Q: What does PBEsol on rescaled r²SCAN geometries give for cleavage through a sheet of Cd on Al sites in the (10-10) plane of AlN (P6$_{3}$mc) (hexagonal wurtzite, cadmium sheet concentration 1.62 atoms per nm² or 1 for every 4 primitive 2D cells, uncharged cell, split between atomic planes spaced 1.79 Å, each surface exposing both Al and N) (remark: not checked against measurements)?
A: The change in the rigid work of separation per Cd atom (from the pure crystal's) is -1.73 eV, the peak traction (in rigid separation, estimated at r2SCAN's peak opening) is 39.3 GPa and the relative change in the peak traction (from the pure crystal's, estimated at r2SCAN's peak opening) is -6.7 %.